According to LDA, LuScNiGa (I4/mmm) has a DOS within ~0.4 eV of E_F of 0.625 states/eV per atom.

According to HSE06, a neutral vacant Pd site (5-fold site) in Ba₂CaPd₃Bi₄ (P-4m2) (30 atoms per supercell) has a DOS within ~0.4 eV of E_F of 0.428 states/eV per atom.

At the PBEsol level, neutral O at an interstitial site in AgCu₆In (P-6m2) (24 atoms per supercell) shows a DOS within ~0.4 eV of E_F of 0.276 states/eV per atom.

According to MS0, a neutral vacant Ti site (next to 8 Ni and 6 Ti) in Ti₃MoNi₂ (P4/mmm) (24 atoms per supercell) has a DOS within ~0.4 eV of E_F of 0.883 states/eV per atom.

At the BLYP level, a substitutional Al impurity at the Ge site (4-fold site) in a sheet of Ge₂Te₃ (25% Al substitution) shows a DOS within ~0.4 eV of E_F of 0.706 states/eV per atom.

At the PBEsol level, Sc4Pt2PdAg (R-3m) shows a DOS within ~0.4 eV of E_F of 0.712 states/eV per atom.

At the PBEsol level, Zn substituting for Ni (site 5 of 6) in Ni15Sn4Sb (P4/mmm) (3.33% Zn) (remark: doubtful: the average over energy may be far from the value at the Fermi level itself, and can even change the other way) shows a DOS within ~0.4 eV of E_F of 0.627 states/eV per atom.

According to LAK, Y₈P₃S₄ (C2/m) has a DOS within ~0.4 eV of E_F of 0.352 states/eV per atom.

At the HSE06 level, Ta₄Al₃ (P6/mmm) shows a DOS within ~0.4 eV of E_F of 0.589 states/eV per atom.

According to PBEsol, a neutral Al-on-Yb antisite in YbGa2Al2 (I4/mmm) (25-atom cell) has a DOS within ~0.4 eV of E_F of 1.044 states/eV per atom.

According to r²SCAN, a neutral Ge vacancy in Au4ZnGe (Fddd) (36-atom cell) has a DOS within ~0.4 eV of E_F of 0.342 states/eV per atom.

According to r2SCAN+SOC, a substitutional Pb impurity at the Al site (next to 2 Al and 6 Au) in La₂Au₇Al₃ (P2/m) (1 out of 6) has a DOS within ~0.4 eV of E_F of 0.409 states/eV per atom.

At the HSE06 level, a substitutional Fe impurity at the Ti site in A15 Ti₃Au (1 out of 24) (remark: doubtful: the cells may be in different spin or electronic states, so their differences needn't come from the stated change) shows a DOS within ~0.4 eV of E_F of 0.478 states/eV per atom.

According to mBEEF, TaCoAl (P-62m) has a DOS within ~0.4 eV of E_F of 0.621 states/eV per atom.

According to PBEsol+SOC, a substitutional Pd impurity at the In site in alpha′-Ag₃In (Pm-3m) (1 out of 8) has a DOS within ~0.4 eV of E_F of 0.293 states/eV per atom.

At the BEEF-vdW level, Rb₂NbBr₄I₂ (I4/mmm) (remark: doubtful: a missing or small moment may come from starting with too little spin, or none) shows a DOS within ~0.4 eV of E_F of 0.789 states/eV per atom.

According to HISS, a substitutional Te impurity at the S site (site 1 of 2) in Sc₈As₃SeS₄ (R-3m) (1 out of 8) has a DOS within ~0.4 eV of E_F of 0.339 states/eV per atom.

At the r²SCAN level, a neutral vacant Mg site in Mg₃Y₃IrCuZn (P3) (27 atoms per supercell) shows a DOS within ~0.4 eV of E_F of 0.738 states/eV per atom.

According to HISS, VSnS₄ (C2/m) (remark: doubtful: the run may have ended in a false, metastable or unconverged electronic or spin state) has a DOS within ~0.4 eV of E_F of 0.279 states/eV per atom, a spin polarization near the Fermi level of 79.50 % and a largest single-site spin moment (m_max) of 1.645 μ_B.

At the HSE06 level, a substitutional Ga impurity at the Si site (site 3 of 3) in Ti₁₃Si₃ (Pmm2) (1 out of 6) shows a DOS within ~0.4 eV of E_F of 0.624 states/eV per atom.

According to PBEsol, a substitutional W impurity at the Ti site in ordered Zr₀.₂Ti₀.₈ (C2/m) (1 out of 24) has a DOS within ~0.4 eV of E_F of 1.523 states/eV per atom.

According to r²SCAN, a neutral Nb antisite on the Ti site in TiTa₂Nb₅ (I4/mmm) (32 atoms per supercell) has a DOS within ~0.4 eV of E_F of 1.431 states/eV per atom.

At the HSE06 level, Sr₂Pd₃ZnGa₄ (P-4m2) shows a DOS within ~0.4 eV of E_F of 0.432 states/eV per atom.

According to r²SCAN, a neutral Al antisite on the Ni site (site 2 of 4) in Ni₉Al₂Ge (P4/mmm) (48 atoms per supercell) has a DOS within ~0.4 eV of E_F of 0.596 states/eV per atom, a spin polarization near the Fermi level of -33.65 %, a M_tot per cell of 5.885 μ_B and a largest single-site spin moment (m_max) of 0.281 μ_B.